DFT results

With PBEsol, we obtain for Cu3Ga2Pt3 (Pmmm) (on the lattice of Ag3Cu3Ga2) a θ_D^el of 271.9 K. Calculations on Pb2SrTe3 (P-3m1) with vdW-DF2 yield a θ_D^el of 177.9 K. With PBEsol, we obtain for Co2Sc2Zr3 (C2/m) a θ_D^el of 312.0 K. Calculations on BeCdGeO4 (I-4) with r2SCAN yield a θ_D^el of 446.1 K. Calculations on cobalt(III) fluoride (CoF3) (Pm-3m) with PBEsol yield a θ_D^el of 516.9 K. With GFN1-xTB (tight binding), we obtain for Ga4InP5 (Cm) a θ_D^el of 357.4 K. With PBEsol, we obtain for MoO12Sc6 (R-3) a θ_D^el of 620.7 K. Calculations on AlGa3Nb4 (Pmm2) with r2SCAN yield a θ_D^el of 419.0 K. With HSE06, we obtain for CuRu5W2 (Amm2) a θ_D^el of 462.9 K. Calculations on AuLa2LiO2Te2 (P-4m2) (on the lattice of LiLa2AuO2Se2) with PBEsol yield a θ_D^el of 274.8 K. With BEEF-vdW, we obtain for NaRhS2 (R3m) a θ_D^el of 326.8 K. With SevenNet-0 (machine-learned potential), we obtain for CaF5Ga (C2/m) a θ_D^el of 429.5 K. Calculations on TaAg2 (Immm) with r2SCAN yield a θ_D^el of 246.2 K. With PBEsol, we obtain for Fr2AsOF5 (I4mm) (remark: doubtful: the cell isn't fully relaxed) a θ_D^el of 123.9 K. With r2SCAN, we obtain for FeIr2Mg (Fm-3m) a θ_D^el of 383.1 K. Calculations on Rb2SbScSe4 (P2/m) with PBEsol yield a θ_D^el of 241.5 K.